| compound | system | functional | remark | result |
|---|---|---|---|---|
| aqueous cleavage of the Si-C bond of SiH-CH2 at a corner of the cage Si4(CH2)6, whose other corners bear H (a cluster model of SiC) by water | direct reaction in pure water with no adduct, 3 more waters included explicitly, alternative to the lowest route found | r²SCAN-D4/SMD//B3LYP-D4 | this method missed its lab check | Gibbs energy barrier at 25 °C (largest rise from the reactants or any minimum reached first) 212.5 kJ/mol |
| aqueous cleavage of the B-O bond of B(OH)F-OSi(OH)3 (a cluster model of borosilicate glass) by HO2⁻ (keeping its O-O bond) | 1 M etchant, 3 more waters treated explicitly, associative channel, distinct from the lowest-lying path found | PBE0-D3(BJ)/SMD//B3LYP-D4 | this method missed its lab check | Gibbs energy barrier at 25 °C (largest rise from the reactants or any minimum reached first) 84.2 kJ/mol |
| Ge(SiH$_3$)(OH)$_2$–SiH$_3$ + H2O (aqueous Ge–Si cleavage, SiGe cluster model) | direct reaction in pure water with no adduct, 2 more waters included explicitly, alternative to the lowest route found | LC-ωPBE-D3(BJ)/SMD//B3LYP-D4 | this method missed its lab check; ωB97M-V's barriers for Ge and SiGe are far above those from measured etch rates | Gibbs energy barrier at 25 °C (largest rise from the reactants or any minimum reached first) 174.8 kJ/mol |
| aqueous-phase reaction of HF$_2$⁻ and NH$_4$⁺ with the silicon cluster model SiH$_2$(OH)-SiH$_3$ that breaks the Si–Si bond | associative mechanism, not the lowest pathway located, 3 additional explicit waters, preformed etchant complex at 1 mol/L | ωB97M-V/C-PCM//B3LYP-D4 | this method missed its lab check | Gibbs energy barrier at 25 °C (largest rise from the reactants or any minimum reached first) 77.9 kJ/mol |
| H$_3$O⁺-assisted hydrolysis of SiF$_3$–OSi(OH)$_3$ (a cluster mimicking SiO$_2$) at the Si–O bond in water | 1 extra explicit water, etchant concentration 1 mol dm⁻³, secondary associative pathway (the lowest path found is another) | r²SCAN-D4/SMD//B3LYP-D4 | this method missed its lab check; with so few waters the barrier may be far off | Gibbs energy barrier at 25 °C (largest rise from the reactants or any minimum reached first) 102.9 kJ/mol |
| the aqueous cleavage of the Si-N bond of Si(NHSiH3)2(NH2)-NH2 (a cluster model of silicon nitride) by HF with H3O⁺ | 3 further explicit waters, etchant at 1 mol/L, its parts already together, associative path | PBE0-D3(BJ)/SMD//B3LYP-D4 | this method missed its lab check; rough, as its top isn't a saddle; ωB97M-V's Si-N barriers are far below those from measured etch rates | Gibbs energy barrier at 25 °C (largest rise from the reactants or any minimum reached first) 38.9 kJ/mol; log10 of the Eyring rate per bond in s⁻¹ (25 °C, 1 mol/L of preassociated etchant) 6.0 |
| splitting of the SiH-Si bond by NH$_2$O⁻ at a (111)-type corner atom of a water-solvated ten-atom silicon cage with dangling bonds saturated by hydrogen | 3 added explicit waters, c(etchant) = 1 mol/L, along the associative path | LC-ωPBE-D3(BJ)/SMD//B3LYP-D4 | this method missed its lab check | Gibbs energy barrier at 25 °C (largest rise from the reactants or any minimum reached first) 89.1 kJ/mol; log10 of the Eyring rate per bond in s⁻¹ (25 °C, 1 mol/L of etchant) -2.8 |
| Hf(OH)$_3$–OHf(OH)$_3$ + H2O (aqueous Hf–O cleavage, HfO$_2$ cluster model) | hydrolysis in pure water, 6 additional explicit water molecules | LC-ωPBE-D3(BJ)/SMD//B3LYP-D4 | this method missed its lab check; the metal has fewer neighbors than in many solids, so may react far more easily than its film; the metal may hold too few waters; ωB97M-V's barriers on metals are below measured ones; forms with a further bridge, which can be much lower, were left out | Gibbs energy barrier at 25 °C (largest rise from the reactants or any minimum reached first) 53.8 kJ/mol; log10 of the Eyring rate per bond in s⁻¹ (25 °C, in pure water) 3.4 |